DFT results

SevenNet-l3i5 (machine-learned potential) predicts that monoclinic Mg2Ge2P3Sb (C2, No. 5) has an elastic Debye temperature of 279.2 K.

r²SCAN+D3(BJ) gives a 2D form of monoclinic ScHfTe4 (P2/m, No. 10) (2 layers) a mean distance to the nearest neighbour of 2.872 Å, a height between the outermost atoms of 10.09 Å and a mean spacing of the layers of 6.603 Å.

HLE17 predicts that trigonal Ta3Mo3Al2C4 (P-3m1, No. 164) has a density of states within about 0.4 eV of the Fermi level of 0.528 states/eV per atom.

HISS gives monoclinic WAlO4 (0 1 0) (P2_1/c, No. 14) (9.0 Å film) (remark: doubtful: it includes the strain energy of another functional's geometry) a surface energy of 1.02 J/m².

r2SCAN predicts that neutral Va_In in cubic Cs2NaInH6 (Fm-3m, No. 225) (40-atom cell) has a computed widest gap near the Fermi level of 2.016 eV and a computed gap between filled and empty levels of 0.000 eV.

r2SCAN predicts that rhombohedral Ti2Mo3 (11-20) (R-3m, No. 166) (8.8 Å film) has a density of states within about 0.2 eV of the Fermi level of 0.918 states/eV per atom.

PBEsol predicts that orthorhombic CsRbTlSb (1 0 0) (Imm2, No. 44) (4.6 Å film) has an electron affinity of 1.28 eV.

r2SCAN gives tetragonal Cs2TlVSe4 (1 0 0) (I-42m, No. 121) (12.7 Å film) a computed smallest direct gap of 1.615 eV.

PBEsol predicts that neutral O_i in tetragonal Sr4RuFe3O12 (P4/mmm, No. 123) (40-atom cell, from the pure elements) (remark: doubtful: the cells may be in different spin or electronic states, so their differences needn't come from the stated change) has a formation energy of 3.42 eV.

MACE-MPA-0 (machine-learned potential) predicts that orthorhombic CaRuGa2 (1 0 0) (Pnma, No. 62) (3.7 Å film) has a surface energy of 1.08 J/m².

LDA gives Bi_Sb (site 2 of 3) in trigonal SbS (P-3m1, No. 164) (1 in 18) (remark: doubtful: it includes the strain energy of another functional's geometry) a substitution energy of -0.03 eV.

MS1 predicts that Al_Zr in tetragonal Zr2Si (I4/mcm, No. 140) (1 in 16) (remark: doubtful: it includes the strain energy of another functional's geometry) has a substitution energy of 1.30 eV.

mBJ gives Ge_P in orthorhombic Mg2BiPO6 (Cmcm, No. 63) (1 in 4) a net spin moment of the cell of 1 μB and a largest spin moment on one atom of 0.760 μB.

HSE06 predicts that neutral Va_Rh (4-fold site) in tetragonal La2Rh3AuGa4 (P-4m2, No. 115) (30-atom cell) has a density of states within about 0.4 eV of the Fermi level of 0.550 states/eV per atom.

HSE12s predicts that Ni_Pt in cubic PtAg3 (Pm-3m, No. 221) (1 in 8) has a density of states within about 0.4 eV of the Fermi level of 0.242 states/eV per atom.

PBEsol predicts that monoclinic VAlO3 (1 0 0) (P2_1/m, No. 11) (4.9 Å film) (remark: not the ground state) has a work function of 4.67 eV.

r2SCAN predicts that Hf2ZrSnO8 (P-42m) (remark: doubtful) has a hole mass (harmonic mean over directions) of 2.072 m_e.

HISS predicts that Ga substituting for Zn (12-fold site) in Hf3Zn3N (Fd-3m) (1 in 12) has a density of states within about 0.4 eV of the Fermi level of 0.458 states/eV per atom.

PET-MAD-S 1.6 (machine-learned potential) predicts that Mg5CdY8Ag2 (I4/mmm) has a transverse speed of sound in a polycrystal of 2.293 km/s and an elastic Debye temperature of 255.4 K.

HISS+SOC predicts that monoclinic Cs3RbAg2Bi2 (Pm, No. 6) has a bulk modulus of 13 GPa.

mTASK gives Hf2Pd3Ag (P4mm) a density of states within about 0.2 eV of the Fermi level of 0.299 states/eV per atom.

r2SCAN predicts that orthorhombic Sc5BiSb3Te (Cmcm, No. 63) has a mean distance from Sb to its 6 nearest neighbours of 2.951 Å.

r2SCAN predicts that trigonal Ca2Pd4InSn (10-10) (P-3m1, No. 164) (7.9 Å film) has a work function of 3.43 eV.

HISS predicts that alpha-Ga2O3 (11-20) (7.5 Å film) (remark: doubtful: it includes the strain energy of another functional's geometry) has a surface energy of 1.65 J/m².

HSE06 predicts that rhombohedral Cd3HgS2Se2 (11-20) (R3m, No. 160) (6.3 Å film) has an ionization energy of 6.20 eV.

r2SCAN gives Na_Sr (8-fold site) in tetragonal Sr3Sc2O6 (I4/mmm, No. 139) (1 in 9) (remark: doubtful: the moment doesn't fit the electron count, so bands are partly filled on this k-mesh) a net spin moment of the cell of 0.881 μB and a largest spin moment on one atom of 0.082 μB.

PBEsol predicts that hexagonal Ti3Nb3Ge2Si (P-62m, No. 189) has an elastic constant C33 of 253.8 GPa, an elastic constant C44 of 107.9 GPa, a Poisson's ratio (Hill average) of 0.283, a longitudinal speed of sound in a polycrystal of 6.525 km/s, a transverse speed of sound in a polycrystal of 3.591 km/s and an elastic Debye temperature of 474.0 K.

MACE-MPA-0 (machine-learned potential) gives hexagonal CaIrSn (10-10) (P-62m, No. 189) (18.6 Å film) a surface energy of 0.96 J/m².

HSE06 predicts that monoclinic Mg4SnTe4Se (Cm, No. 8) has a density of 3.941 g/cm³, a mean distance to the nearest neighbour of 2.729 Å, a lattice constant a of 23.49 Å, a lattice constant b of 4.471 Å, a lattice constant c of 6.575 Å and a β of the conventional cell of 100.7 °.

HSE06 predicts that rhombohedral ZrMnZn3Cu (R3m, No. 160) (remark: doubtful: it includes the strain energy of another functional's geometry) has an energy of mixing from ZrMnZn4 and ZrMnCu4 in the F-43m structure of -29.68 meV/atom.

PBEsol gives the (11-20) surface of CsCaSbCl6 (P312) (10.5 Å film) an ionization energy of 6.78 eV.

HSE06 gives orthorhombic Zn2SnO4 (1 1 0) (Cmmm, No. 65) (9.6 Å film) a surface energy of 0.44 J/m².